Compound & Space group & Method & Principal EFG component V_zz at the Sc site [×10²¹ V/m²] & η_Q(Sc) & abs(C_Q) for Sc [MHz] & Highest zero-field quadrupole resonance frequency of the Sc nuclei [MHz] & Principal EFG component V_zz at the Ge site [×10²¹ V/m²] & η_Q(Ge) \\
\hline
Sc₄Ru₇Ge₆ & Im3̄m, no. 229 & r2SCAN & 5.69 & 0.00 & 30.3 & 6.48 & 0.97 & 0.00 \\